formula  space group  system  functional  remark  result
InGaZnO4  P2/m  N on O's site, with its cations ordered, on the O site with 2 Ga + 2 Zn neighbours at a mean 1.99 Å, net spin 2 μB at charge +3 and 1 μB at charge +2  HISS  one charge is never the lowest (negative U); the spin is unsure; an unsure charge correction; such values missed their lab check  vertical emission energy if radiative (electron capture at charge +3) 0.69 eV; vertical photoionization energy (electron release from charge +2) 4.01 eV; vertical photoionization energy (hole release from charge +3) 3.35 eV
amorphous HfO2 on amorphous SiO2  -  O atom (bonded to 1 H at 0.98 Å and 2 Si at 1.77 to 1.78 Å; bonded to the added H; 5.8 Å into the amorphous SiO2 from the interface) at interstitial H (charge +1; 5.7 Å into the amorphous SiO2 from the interface) in a stack  HSE06 ΔSCF  atoms' shifts narrowly missed their lab check; one small model of the interface  core-level O 1s binding-energy shift (relative to the same atom without the defect) 3.72 eV
bare (111)-oriented iridium surface  -  Cl atom (in Cl2Si; bonded to Si, and to Ir of the surface) of reacted SiHCl3 (split into Cl2Si (on Ir), H (on Ir) and Cl (on Ir)), θ = 0.98 nm⁻²  RPBE ΔSCF on r2SCAN+rVV10 geometries  not checked against measurements; other products may be lower  core-level Cl 2p3/2 binding-energy shift (relative to Cl bonded to Si in gaseous SiHCl3, after adding the adsorbate-free surface's work function) -2.26 eV
lithium- and yttrium-codoped wurtzite ZnO, with 4.17% and 4.17% of cation sites occupied, respectively  -  zero external stress, random alloy modelled by one Zn44Li2Y2O48 SQS  DFT-r2SCAN  the same calculation in r2SCAN+rVV10 missed its lab check  optical permittivity perpendicular to c 4.18; optical permittivity along c 4.24
amorphous InZnO_x (In/Zn = 1/5)  -  O atom (neighbours Zn at 1.97 Å (which has 4 O), Zn at 2.02 Å (4 O), Zn at 2.04 Å (4 O), Zn at 2.12 Å (3 O); 2.35 Å from the defect) with the most spin in its sphere at an O vacancy holding two H (charge +1; as two H on metals; the missing O was bonded to 4 Zn; nearest metals Zn at 1.8 Å, Zn at 1.9 Å, Zn at 2.3 Å, Zn at 2.4 Å and Zn at 3.1 Å)  HSE06 on r2SCAN geometries  a learned potential made the glass; the structure isn't a minimum in HSE06; this form is never the stable one in HSE06  isotropic ¹⁷O hyperfine coupling -36.0 MHz; principal ¹⁷O hyperfine value (smallest in size) -1.0 MHz; principal ¹⁷O hyperfine value (middle in size) -2.0 MHz; principal ¹⁷O hyperfine value (largest in size) -105 MHz
the aqueous cleavage of the Si-Si bond of SiHF-Si on an edge of a ten-atom cage cut from silicon and capped with H, as on a (100) face (a cluster model of silicon) by water  -  3 further explicit waters, in pure water, associative path  LC-ωPBE-D3(BJ)/SMD//B3LYP-D4  this method missed its lab check  Gibbs energy barrier at 25 °C (largest rise from the reactants or any minimum reached first) 91.5 kJ/mol; log10 of the Eyring rate per bond in s⁻¹ (25 °C, in pure water) -3.2
polar orthorhombic (Pca21) ZrO2 with Ge on 6.25% of the cation sites  -  (001) film at 0% biaxial strain, one quasi-random Zr30Ge2O64 cell, single domain, axis 1 the long one and 3 along the polarization as counted from fluorite  r2SCAN+rVV10  not checked against measurements  elastic constant C44 80 GPa; elastic constant C55 63 GPa; elastic constant C66 102 GPa
aluminium nitride (AlN)  -  Mn at the Al position (MnAl), defect conc. 1E20/cm3, q = -1, 5 unpaired e⁻, directional avg., excl. free-carrier scattering  HSE06 (partly with r2SCAN force constants) + T-matrix and Boltzmann transport  the same calculation in r2SCAN missed its lab check on dopants that give free carriers; the defect's scattering is probably a little low; leaves out scattering by the defect's spin or reorientation  reduction of the lattice thermal conductivity at 300 K 50 %; added thermal resistivity at 300 K 2.9 m K/kW